Calculated properties

compound; space group; case; theory; remark; result
NiSi; Pnma, #62; isolated 0.77 nm thick (100) slab, 12-atomic-layer slab, Si-terminated on both sides, unrelaxed spacing of 0.87 Å to the subsurface Ni layer, ordered Cl adlayer (5.4 atoms/nm²) on the top surface, T = 300 K, transport along [010], projected onto atomic spheres; r²SCAN; -; "ballistic conductance projected onto layer 6 from the top (Ni), normalised to the total 13.0 %; ballistic conductance projected onto layer 7 from the top (Ni), normalised to the total 9.6 %; ballistic conductance projected onto layer 8 from the top (Si), normalised to the total 2.6 %; ballistic conductance projected onto layer 9 from the top (Si), normalised to the total 3.2 %; ballistic conductance projected onto layer 10 from the top (Ni), normalised to the total 14.4 %; ballistic conductance projected onto layer 11 from the top (Ni), normalised to the total 17.2 %"
CoSi2; Fm-3m, #225; isolated 3.01 nm thick (110) slab, thickness 16 ML, temperature 300 K, current direction [1-10], resolved by atomic-sphere weights; r²SCAN; -; "layer-resolved ballistic conductance fraction (layer 1 from the top, mixed Co–Si plane) 7.8 %; layer-resolved ballistic conductance fraction (layer 2 from the top, mixed Co–Si plane) 5.3 %; layer-resolved ballistic conductance fraction (layer 3 from the top, mixed Co–Si plane) 5.5 %; layer-resolved ballistic conductance fraction (layer 4 from the top, mixed Co–Si plane) 6.2 %; layer-resolved ballistic conductance fraction (layer 5 from the top, mixed Co–Si plane) 6.1 %; layer-resolved ballistic conductance fraction (layer 6 from the top, mixed Co–Si plane) 6.2 %"
RhAl; Pm-3m; free-standing 0.63 nm thick (110) film, 3 atomic layers, 300 K, current along [001], by projection on atomic spheres; r²SCAN; -; "layer-resolved ballistic conductance fraction (layer 1 from the top, mixed Al–Rh plane) 37.4 %; layer-resolved ballistic conductance fraction (layer 2 from the top, mixed Al–Rh plane) 25.2 %"
CoSi; P2_13, #198; isolated 1.1 nm thick (100) slab, from projections on atom-centered spheres, film 20 atomic layers thick, both surfaces ending in Co/Si and cut 0.87 Å above the next Co/Si layer, ordered adsorption of 5.2 O atoms per nm² on the upper one, current flow at 300 K along the in-plane <100> direction that conducts better; r²SCAN; magnetic here, unlike the bulk, perhaps spuriously; "ballistic conductance projected onto layer 18 from the top (Si), normalised to the total 1.7 %; ballistic conductance projected onto layer 19 from the top (Si), normalised to the total 1.8 %; ballistic conductance projected onto layer 20 from the top (Co), normalised to the total 9.8 %"
IrAl; Pm-3m; free-standing 1.91 nm thick (110) film, 9 atomic layers, 300 K, current along [001], by projection on atomic spheres; r²SCAN; -; "layer-resolved ballistic conductance fraction (layer 1 from the top, mixed Al–Ir plane) 20.0 %; layer-resolved ballistic conductance fraction (layer 2 from the top, mixed Al–Ir plane) 12.7 %; layer-resolved ballistic conductance fraction (layer 3 from the top, mixed Al–Ir plane) 8.5 %; layer-resolved ballistic conductance fraction (layer 4 from the top, mixed Al–Ir plane) 6.0 %; layer-resolved ballistic conductance fraction (layer 5 from the top, mixed Al–Ir plane) 5.8 %"
Ru; P6_3/mmc, #194; isolated 2.35 nm thick (10-10) slab, 20-atomic-layer slab, both surfaces Ru-terminated and cut 0.78 Å above the next layer, T = 300 K, transport along [1-210], projected onto atomic spheres; r²SCAN; "magnetic here, unlike the bulk, perhaps spuriously; functionals differ widely on its moments"; "relative contribution of atomic layer 1 from the top to the ballistic conductance 6.6 %; relative contribution of atomic layer 2 from the top to the ballistic conductance 6.3 %; relative contribution of atomic layer 3 from the top to the ballistic conductance 5.5 %; relative contribution of atomic layer 4 from the top to the ballistic conductance 4.7 %; relative contribution of atomic layer 5 from the top to the ballistic conductance 4.7 %; relative contribution of atomic layer 6 from the top to the ballistic conductance 4.9 %"
ZrN; Fm-3m, #225; isolated 0.49 nm thick (110) slab, thickness 3 ML, temperature 300 K, current direction [1-10], resolved by atomic-sphere weights; r²SCAN; magnetic here, unlike the bulk, perhaps spuriously; "layer-resolved ballistic conductance fraction (layer 1 from the top, mixed Zr–N plane) 41.2 %; layer-resolved ballistic conductance fraction (layer 2 from the top, mixed Zr–N plane) 17.6 %"
CuAl2; I4/mcm, #140; isolated 3.11 nm thick (110) slab, 29-layer slab, Al-terminated on both sides, outermost Al–Al interlayer spacing 1.35 Å before relaxation, transport along [001] at 300 K, projected onto atomic spheres; r²SCAN; -; "ballistic conductance projected onto layer 7 from the top (Cu), normalised to the total 7.6 %; ballistic conductance projected onto layer 8 from the top (Al), normalised to the total 1.5 %; ballistic conductance projected onto layer 9 from the top (Al), normalised to the total 3.1 %; ballistic conductance projected onto layer 10 from the top (Al), normalised to the total 1.5 %; ballistic conductance projected onto layer 11 from the top (Cu), normalised to the total 7.8 %; ballistic conductance projected onto layer 12 from the top (Al), normalised to the total 1.6 %"
NiAl; Pm-3m, #221; isolated 1.07 nm thick (111) slab, 13 atomic layers thick, Al-terminated top and bottom, top side covered with 7.1 ordered F adatoms per nm², current in the [10-1] direction at 300 K, site-projected within atomic spheres; r²SCAN; -; "relative contribution of adsorbed fluorine to the ballistic conductance 1.0 %; ballistic conductance projected onto layer 1 from the top (Al), normalised to the total 1.4 %; ballistic conductance projected onto layer 2 from the top (Ni), normalised to the total 14.2 %; ballistic conductance projected onto layer 3 from the top (Al), normalised to the total 1.7 %; ballistic conductance projected onto layer 4 from the top (Ni), normalised to the total 16.0 %; ballistic conductance projected onto layer 5 from the top (Al), normalised to the total 1.4 %"
Mo; Im-3m, #229; isolated 1.78 nm thick (110) slab, slab of 8 atomic layers, ordered F adlayer (7.1 atoms/nm²) on the top surface, 300 K, transport along [1-1-1], projected onto atomic spheres; r²SCAN; -; "relative contribution of adsorbed fluorine to the ballistic conductance 0.6 %; relative contribution of atomic layer 1 from the top to the ballistic conductance 14.4 %; relative contribution of atomic layer 2 from the top to the ballistic conductance 9.6 %; relative contribution of atomic layer 3 from the top to the ballistic conductance 10.6 %; relative contribution of atomic layer 4 from the top to the ballistic conductance 10.7 %; relative contribution of atomic layer 5 from the top to the ballistic conductance 11.3 %"
Ir; Fm-3m, #225; isolated 1.09 nm thick (110) slab, thickness 8 ML, temperature 300 K, current direction [1-10], resolved by atomic-sphere weights; r²SCAN; "a lower magnetic state may have been missed; magnetic here, unlike the bulk, perhaps spuriously; functionals differ widely on its moments"; "relative contribution of atomic layer 1 from the top to the ballistic conductance 15.8 %; relative contribution of atomic layer 2 from the top to the ballistic conductance 13.7 %; relative contribution of atomic layer 3 from the top to the ballistic conductance 9.9 %; relative contribution of atomic layer 4 from the top to the ballistic conductance 10.6 %"
Os; P63/mmc; free-standing 1.19 nm thick (10-10) film, 10 atomic layers, both faces Os-terminated and cut 0.79 Å above the next layer, 300 K, current along [1-210], by projection on atomic spheres; r²SCAN; "magnetic here, unlike the bulk, perhaps spuriously; functionals differ widely on its moments"; "relative contribution of atomic layer 1 from the top to the ballistic conductance 13.3 %; relative contribution of atomic layer 2 from the top to the ballistic conductance 10.4 %; relative contribution of atomic layer 3 from the top to the ballistic conductance 9.2 %; relative contribution of atomic layer 4 from the top to the ballistic conductance 8.2 %; relative contribution of atomic layer 5 from the top to the ballistic conductance 8.9 %"
Rh; Fm-3m, #225; isolated 1.14 nm thick (100) slab, slab of 6 atomic layers, ordered O adlayer (6.9 atoms/nm²) on the top surface, 300 K, transport along [011], projected onto atomic spheres; r²SCAN; -; relative contribution of atomic layer 6 from the top to the ballistic conductance 17.5 %
MoSi2; I4/mmm, #139; isolated [001] nanowire with a diameter of 1.28 nm, made, longitudinal transport at 300 K, one 75-atom Mo25Si50 unit per period, from projections onto atom-centered spheres; r²SCAN; "magnetic here, unlike the bulk, perhaps spuriously; functionals differ widely on its moments; its moments gain little, and may vanish with more k-points; the k-mesh may miscount a channel"; G_undercoordinated/G_total (ballistic) 90.0 %
RuAl; Pm-3m, #221; isolated 1.9 nm thick (110) slab, thickness 9 ML, temperature 300 K, current direction [001], resolved by atomic-sphere weights; r²SCAN; "magnetic here, unlike the bulk, perhaps spuriously; functionals differ widely on its moments"; "layer-resolved ballistic conductance fraction (layer 1 from the top, mixed Al–Ru plane) 12.1 %; layer-resolved ballistic conductance fraction (layer 2 from the top, mixed Al–Ru plane) 10.6 %; layer-resolved ballistic conductance fraction (layer 3 from the top, mixed Al–Ru plane) 10.3 %; layer-resolved ballistic conductance fraction (layer 4 from the top, mixed Al–Ru plane) 11.4 %; layer-resolved ballistic conductance fraction (layer 5 from the top, mixed Al–Ru plane) 11.4 %"
W; Im-3m, #229; isolated 4.04 nm thick (110) slab, thickness 18 ML, temperature 300 K, current direction [1-1-1], resolved by atomic-sphere weights; r²SCAN; -; "relative contribution of atomic layer 7 from the top to the ballistic conductance 4.9 %; relative contribution of atomic layer 8 from the top to the ballistic conductance 5.0 %; relative contribution of atomic layer 9 from the top to the ballistic conductance 5.0 %"
MoP; P-6m2, #187; isolated 1.75 nm thick (0001) slab, 11 atomic layers thick, Mo-terminated top and bottom, top side covered with 5.5 ordered N adatoms per nm², current in the [11-20] direction at 300 K, site-projected within atomic spheres; r²SCAN; -; "relative contribution of adsorbed nitrogen to the ballistic conductance 0.6 %; ballistic conductance projected onto layer 1 from the top (Mo), normalised to the total 15.8 %; ballistic conductance projected onto layer 2 from the top (P), normalised to the total 0.7 %; ballistic conductance projected onto layer 3 from the top (Mo), normalised to the total 14.4 %; ballistic conductance projected onto layer 4 from the top (P), normalised to the total 0.6 %; ballistic conductance projected onto layer 5 from the top (Mo), normalised to the total 13.8 %"
Ag; Fm-3m, #225; isolated 3.08 nm thick (111) slab, thickness 13 ML, temperature 300 K, current direction [10-1], resolved by atomic-sphere weights; r²SCAN; -; relative contribution of atomic layer 7 from the top to the ballistic conductance 7.7 %
TiN; Fm-3m, #225; isolated 0.64 nm thick (100) slab, thickness 3 ML, temperature 300 K, current direction [011], resolved by atomic-sphere weights; r²SCAN; -; "layer-resolved ballistic conductance fraction (layer 1 from the top, mixed Ti–N plane) 30.3 %; layer-resolved ballistic conductance fraction (layer 2 from the top, mixed Ti–N plane) 39.3 %"
CoAl; Pm-3m, #221; isolated 0.8 nm thick (110) slab, slab of 4 atomic layers, ordered H adlayer (8.9 atoms/nm²) on the top surface, 300 K, transport along [001], projected onto atomic spheres; GGA-PBEsol; -; "relative contribution of adsorbed hydrogen to the ballistic conductance 0.3 %; layer-resolved ballistic conductance fraction (layer 1 from the top, mixed Al–Co plane) 27.7 %; layer-resolved ballistic conductance fraction (layer 2 from the top, mixed Al–Co plane) 13.3 %; layer-resolved ballistic conductance fraction (layer 3 from the top, mixed Al–Co plane) 18.2 %; layer-resolved ballistic conductance fraction (layer 4 from the top, mixed Al–Co plane) 40.5 %"
NbAs; I4_1md, #109; isolated [100] nanowire with a diameter of 1.02 nm, made, longitudinal transport at 300 K, one 16-atom Nb8As8 unit per period, from projections onto atom-centered spheres; r²SCAN; "partly reconstructed from the ideal cut; magnetic here, unlike the bulk, perhaps spuriously"; G_undercoordinated/G_total (ballistic) 70.0 %
Al3Sc; Pm-3m, #221; isolated [110] nanowire with a diameter of 1.16 nm, made, longitudinal transport at 300 K, one 36-atom Al27Sc9 unit per period, from projections onto atom-centered spheres; r²SCAN; -; G_undercoordinated/G_total (ballistic) 74.0 %
TiSi2; Fddd, #70; isolated 0.5 nm thick (111) slab, a < b < c, 8 atomic layers, both surfaces Si-terminated and cut 0.28 Å above the next Si layer, T = 300 K, transport along [1-10], projected onto atomic spheres; r²SCAN; partly reconstructed from the ideal cut; "ballistic conductance projected onto layer 1 from the top (Si), normalised to the total 5.4 %; ballistic conductance projected onto layer 2 from the top (Si), normalised to the total 5.0 %; ballistic conductance projected onto layer 3 from the top (Si), normalised to the total 3.0 %; ballistic conductance projected onto layer 4 from the top (Ti), normalised to the total 36.6 %"
PtAl; P2_13, #198; isolated 1.72 nm thick (110) slab, 30 atomic layers thick, Al termination on both sides, each cut 0.65 Å above the adjacent Al/Pt plane, at 300 K, current ∥ [001], atomic-sphere projection; r²SCAN; -; "ballistic conductance projected onto layer 13 from the top (Al), normalised to the total 0.4 %; layer-resolved ballistic conductance fraction (layer 14 from the top, mixed Al–Pt plane) 3.4 %; ballistic conductance projected onto layer 15 from the top (Pt), normalised to the total 3.0 %; ballistic conductance projected onto layer 16 from the top (Pt), normalised to the total 3.1 %; layer-resolved ballistic conductance fraction (layer 17 from the top, mixed Al–Pt plane) 3.4 %; ballistic conductance projected onto layer 18 from the top (Al), normalised to the total 0.4 %"